DFT results

compound & symmetry & system & theory & Einstein frequency along the stiffest axis (all other atoms fixed) [cm^-1] & ν̃_E (intermediate-stiffness axis, all other atoms fixed) [cm^-1] & ν̃_E (softest axis, all other atoms fixed) [cm^-1] \\
\hline
α-quartz SiO2 & P3221 & interstitial O, charge +1, C1 symmetry, atom: the defect's O, with 1 O and 1 Si as neighbours & DFT-r2SCAN & 884 & 538 & 212 \\